r2SCAN run on Co6TaGeSi in P-6 (remark: doubtful: it includes the strain energy of another functional's geometry) finished: E_f = 0.02 eV/atom
PET-OMat-S (machine-learned potential) run on ruthenium cobalt platinum silicide (RuCoPt₂Si₈) in P2/m, No. 10 (remark: without LO-TO splitting) finished: ω_max(Γ) = 383 1/cm